Simulation summary

[PBEsol] Zr segregated at the Σ7 (321)[1̄11] symmetric tilt grain boundary in fcc Cu, 0.96 nm² per solute atom (remark: only its sign in r2SCAN was checked against measurements): Rice-Wang change in the work of separation per solute atom (negative if embrittling) (solute left where the cleavage finds it) = 0.84 eV
[RPBE] Ge solute at the hcp Ru Σ7 (0001) twist grain boundary, 1.33 nm² per solute atom (remark: only its sign in r2SCAN was checked against measurements): Rice-Wang change in the work of separation per solute atom (negative if embrittling) (solute at its most stable site on either fracture surface) = -0.92 eV